monoclinic ZrO₂, point defect Pt_Zr, total magnetization (μB): 2 for q = +2, 1 for q = +1; HISS (remark: the same atoms are lower as another defect; such values missed their lab check); emission width at 0 K (electron capture at charge +2) 0.55 eV
ferroelectric orthorhombic HfO₂, point defect C_O, on O bonded to 4 Hf at 2.18 Å on average, magnetization 1 μB per cell at charge +3 and 0 μB per cell at charge +2; DD-r2SCAN (remark: it has rearranged away from the named sites; such values missed their lab check); emission width at 0 K (electron capture at charge +3) 0.52 eV; emission width at 0 K (hole capture at charge +2) 0.54 eV
beta-Si₃N₄, B_Si–C_N, on N bonded to 3 Si at 1.73 Å on average, magnetization 0 μB per cell at charge +2 and 1 μB per cell at charge +1; DFT-HSE06 (remark: such values missed their lab check); emission width at 0 K (electron capture at charge +2) 0.60 eV
4H-SiC in No. 186, Mg_Si–Si_C, on the quasi-cubic site of C and the quasi-cubic site of Si, net spin 1 μB at charge -1 and 0 μB at charge -2; DFT-r2SCAN (remark: the pair isn't bound at some charges; such values missed their lab check); emission width at 0 K (hole capture at charge -2) 0.35 eV
wurtzite AlN in P63mc, Hf on Al's site next to a vacancy of N, net spin 1 μB at charge +3 and 0 μB at charge +2; HISS (remark: the pair isn't bound at some charges; such values missed their lab check); emission width at 0 K (electron capture at charge +3) 0.48 eV
rutile TiO₂ in No. 136, point defect Hg_Ti, total magnetization (μB): 0 for q = +2, 1 for q = +1; DD-r2SCAN (remark: one charge is never the lowest (negative U); depends on the cell's size; such values missed their lab check); emission width at 0 K (electron capture at charge +2) 0.59 eV
zinc-blende ZnSe in F-43m, Cr on Zn's site, net spin 3 μB at charge +1 and 4 μB at charge 0; DFT-r2SCAN (remark: such values missed their lab check); emission width at 0 K (electron capture at charge +1) 0.17 eV; emission width at 0 K (hole capture at charge 0) 0.15 eV
diamond cubic Si, Zn_Si–Siᵢ, total magnetization (μB): 1 for q = +1, 0 for q = 0; DD-r2SCAN (remark: it has rearranged away from the named sites; such values missed their lab check); emission width at 0 K (electron capture at charge +1) 0.04 eV; emission width at 0 K (hole capture at charge 0) 0.05 eV
wurtzite GaN in P63mc, Cd on Ga's site next to Cd on Ga's site, net spin 1 μB at charge -1 and 0 μB at charge -2; DFT-HSE06 (remark: the pair isn't bound at some charges; such values missed their lab check); emission width at 0 K (electron capture at charge -1) 0.36 eV; emission width at 0 K (hole capture at charge -2) 0.33 eV
beta-Ga2O3 in C2/m, Ca on Ga's site next to a vacancy of O, on the Ga site with 6 O neighbours at a mean 2.00 Å and the O site with 3 Ga neighbours at a mean 1.87 Å, net spin 1 μB at charge 0 and 0 μB at charge -1, in a metastable form at charge 0; DFT-HSE06 (remark: one charge is never the lowest (negative U); the host also self-traps holes; such values missed their lab check); emission width at 0 K (hole capture at charge -1) 0.50 eV
cuprite Cu₂O, point defect Hᵢ, N↑ − N↓ equivalent to 0 μB at q = +1 and 1 μB at q = 0, higher-lying local minimum at q = +1; DFT-r2SCAN (remark: such values missed their lab check); emission width at 0 K (electron capture at charge +1) 0.13 eV
cubic In₂O₃, point defect Ag_In, In site, CN = 6 (O), d_avg = 2.19 Å, M = 1 μB (q = +1), 0 μB (q = 0), metastable at q = +1; DFT-r2SCAN (remark: such values missed their lab check); emission width at 0 K (electron capture at charge +1) 0.43 eV